Computed values

## Sr2ZnTe2F2 (P-4m2)
HSE06 results
calculated band gap: 2.65 eV